Calculated properties

1. CsSbN2 in Fd-3m, cubic: HSE06 computed bandgap energy 1.38 eV
2. NiMn7 in Im-3m, cubic: TASK computed bandgap energy 0.00 eV
3. GeAsSe in Pnna, orthorhombic, ε_[100] = +1.5%, uniaxial: TPSSh computed bandgap energy 2.17 eV
4. Zn3Se2Te in I-4m2, tetragonal, ε_[100] = +3%, uniaxial: PBEsol computed bandgap energy 0.90 eV
5. CBrN in Pmmn, orthorhombic, (010) biaxial strain, ε = -0.8%: HLE17 computed bandgap energy 5.59 eV
6. CuIr6Fe in P4/mmm, tetragonal, ε_[110] = -3.6%, uniaxial: HSE12s computed bandgap energy 0.00 eV
7. NbU2 in P6/mmm, hexagonal: HSE06 computed bandgap energy 0.00 eV
8. VBiAs2 in R3m, rhombohedral: mBEEF computed bandgap energy 0.00 eV
9. CBrAs in R3m: PBEsol+D3 computed bandgap energy 3.18 eV
10. α-molybdenum trioxide in Pnma, orthorhombic, (100) biaxial strain, ε = +1.6%: HSE06 computed bandgap energy 3.46 eV [experimental value: unstrained MoO3 (Pnma): band gap = 2.9 eV (crystalline)]
11. calcium selenide in P6_3/mmc, hexagonal: HSE06 computed bandgap energy 3.24 eV [experimental value: CaSe (NaCl type, Fm-3m): band gap = 3.85 eV (single crystal, 2 K, indirect, X conduction band to Γ valence band)]
12. Al8Au2PdZnY4 in Cm, monoclinic, +3% [001] uniaxial strain, lateral dimensions fixed: PBEsol computed bandgap energy 0.00 eV
13. Sr4SnS5 in I4/m: PBEsol computed bandgap energy 1.60 eV
14. delafossite CuYO2 in R-3m, rhombohedral, (10-10) biaxial strain, ε = +1.2%: HSE06 computed bandgap energy 3.97 eV [experimental value: unstrained CuYO2 (phase not stated): optical gap = 3.5 eV]
15. Sr2PbO4-type cadmium stannate: HSE06 computed bandgap energy 2.01 eV
16. Al2TaTi3C2 in P3m1, trigonal: PBEsol computed bandgap energy 0.00 eV
17. CSe2 in Pbcn, at 2 GPa: DD-RSH-CAM computed bandgap energy 2.92 eV
18. Pb2MgSeTe2 in I4/mmm: HSE06 computed bandgap energy 1.09 eV
19. Bi2Cu3KRb2 in R-3m, rhombohedral: HSE06 computed bandgap energy 1.59 eV
20. C4MnNS5 in C2/c, monoclinic, under 4 GPa: HSE06 computed bandgap energy 1.52 eV
21. BaSbH in P1, triclinic, (010) biaxial strain, ε = +3%: TASK computed bandgap energy 0.89 eV
22. chalcopyrite silver gallium sulfide in I-42d, tetragonal, (110) biaxial strain, ε = -0.8%: SCAN+rVV10 computed bandgap energy 1.46 eV [experimental value: unstrained AgGaS2 (chalcopyrite, I-42d): band gap = 2.75 eV]
23. Zn3MgS3Te in P3m1, trigonal: MS-B86bl computed bandgap energy 0.69 eV
24. SnCo2Fe in P4/mmm, tetragonal: LDA (VWN) computed bandgap energy 0.00 eV